Computed values

At the DFT-PBEsol level, CsMg4SbP2 (P4/mmm) shows a bulk modulus of 27 GPa. At the MEAM (force field) level, MnFeCo6 (Cmmm) shows a bulk modulus of 192 GPa. According to EAM (force field), TaPt7 (C2/m) has a bulk modulus of 240 GPa. At the DFT-PBEsol level, Hf4ZrN4 (I4/m) shows a bulk modulus of 240 GPa.